Simulation summary

Rb2HfF6 (rubidium hexafluorohafnate(IV)) in P4_2/mnm
functional: r²SCAN
cohesive energy with spin-orbit coupling: 5.09 eV/atom

Sc4HfZr3 in C2/m
functional: r²SCAN
cohesive energy with spin-orbit coupling: 4.80 eV/atom